At the DFT-HSE06 level, ordered Hg₀.₂₅Zn₀.₅Cd₀.₂₅S₀.₂₅Se₀.₇₅ (space group Cm) (+1.5% (001) biaxial strain) shows a calculated band gap of 1.31 eV.
According to PBEsol+DMFT, Ni₂RuW (space group I4/mmm) has a largest lasting moment of a d shell in the paramagnet of 0.138 μB, a largest instantaneous moment of a d shell of 1.499 μB and a mass enhancement of the quasiparticles of 1.293.